With PBEsol, we obtain for nickel disilicide (Fm-3m) (fluorite structure, uniaxial tension along [111], all other stress components relaxed) (remark: past the first instability in r2SCAN) a σ<sub>true</sub> (tension, ε = 27.5%) of 25.1 GPa and a σ<sub>true</sub> (tension, ε = 30%) of 24.3 GPa.